Calculated properties

NiPtSe$_4$ in No. 10 | r2SCAN+rVV10 | principal component of the electric field gradient at the nickel site 0.87 ×10²¹ V/m² | η$_Q$(Ni) 0.90 | absolute value of the nuclear quadrupole coupling constant of nickel 3.40 MHz | highest ν$_{NQR}$(Ni) 1.91 MHz